Simulation summary

According to r2SCAN, Sc2AsSe (R-3m) has a minimum scandium–arsenic bond distance d_min of 2.68 Å and a minimum scandium–selenium bond distance d_min of 2.79 Å.

At the r2SCAN level, Sc2Zn5In (0 1 1) (Amm2) (Zn termination above Zn and Zn) shows an electron work function of 4.3 eV.

According to r2SCAN+rVV10 with HSE06 band edges, I on S's site in 2H-MoS2 (P63/mmc) (in the growth that favours it most) has an E_f(q = +1, E_F = E_VBM) of 1.12 eV, an E_f(q = 0, E_F = E_VBM) of 2.16 eV and an E_f(q = -1, E_F = E_VBM) of 3.51 eV.

At the r2SCAN level, a neutral N vacancy in LiEu4B3N6 (Im-3m) (N-rich) shows an E_form of 3.5 eV.

According to r2SCAN, a neutral C vacancy in Ta2AlC MAX phase (P63/mmc) (C-rich) has a defect formation energy without geometry optimisation of 2.16 eV and a Δμ_tot of 0.0 Bohr magnetons.

According to r2SCAN, Sc2CrB6 (0 1 0) (Pbam) (half a plane of B termination above half a plane of B and B) has a surface relaxation Δz of the outer B atoms (relative to the slab center, outward positive) of -0.27 Å.

At the r2SCAN level, the neutral magnesium vacancy (VMg) in Mg3IrO6 (R-3) (Mg-rich regime) shows a defect formation energy without geometry optimisation of 8.95 eV and a Δμ_tot of 0.0 Bohr magnetons.

At the r2SCAN level, VIrGe (1 1 0) (F-43m) (VIrGe termination above VIrGe) shows an electron work function of 4.5 eV.

According to r2SCAN, YCoSn (0 0 1) (Pnma) (Y termination above Sn) has a specific surface energy of 1.6 J m⁻².

According to HSE06, oxygen interstitial migration in GaN (gallium nitride) (net charge 0) has a migration barrier within the (0 0 1) plane of 2.19 eV.

At the r2SCAN level, Y2ZrS5 (Pnma) shows a minimum zirconium–sulfur bond distance d_min of 2.52 Å and a minimum yttrium–sulfur bond distance d_min of 2.81 Å.

According to r2SCAN+rVV10 with HSE06 band edges, nitrogen substituting for selenium (NSe) in RbBSe3 (P21/c) (site multiplicity 4, Wyckoff letter e, coordinates 0.04 0.69 0.86) has a ZPL energy for electron capture by the 0 charge state of 1.68 eV, a reorganization energy for electron capture by the q = 0 defect of 0.47 eV, an average vibrational quantum for electron capture by a centre of charge 0 of 62 meV, a classical electron capture barrier ΔE_b (initial charge 0) of 0.79 eV, a PL band maximum ħω_max for radiative capture of a CBM electron in charge state 0 of 1.21 eV and a 300 K emission peak width (FWHM) for capture of a CBM electron by the 0 charge state of 0.44 eV.

At the HSE06 level, a silicon–silicon defect pair (SiGa–SiGa) in GaP (gallium phosphide) shows a double donor level (2+/1+) above E_v of 1.74 eV, a double donor level (2+/1+) below E_c of 0.50 eV, a donor level (1+/0) above E_v of 1.99 eV and a donor level (1+/0) below E_c of 0.25 eV.

At the r2SCAN with HSE06 band edges level, Nb on Hf's site in cotunnite HfO2 (Pnma) (remark: further charges may be stable) shows a zero-phonon line for hole capture in charge state 0 of 3.68 eV, a reorganisation energy λ for hole capture by a centre of charge 0 of 0.94 eV, an average vibrational quantum for hole capture by a center of charge 0 of 61 meV, a lower bound on the Huang–Rhys factor S for hole capture in charge state 0 of 15.4, a classical barrier for nonradiative hole capture in charge state 0 of 2.01 eV and a luminescence band maximum for radiative capture of a hole by the defect with charge 0 of 2.74 eV.

At the r2SCAN with HSE06 band edges level, the germanium vacancy (VGe) in Al2GeSe (I-42d) (at the chemical potential limit most favorable to the defect) (remark: further charges may be stable) shows an E_f(q = +2, E_F = E_VBM) of 1.98 eV, an E_f(q = +1, E_F = E_VBM) of 2.43 eV, an E_f(q = 0, E_F = E_VBM) of 2.66 eV, an E_f(q = -1, E_F = E_VBM) of 3.81 eV, an E_f(q = -2, E_F = E_VBM) of 4.88 eV and an E_f(q = -3, E_F = E_VBM) of 7.09 eV.

At the r2SCAN with HSE06 band edges level, RhSbAs (P21/c) shows a p-type pinning level above the valence band edge of -0.71 eV and an n-type doping limit below the CBM of -0.88 eV.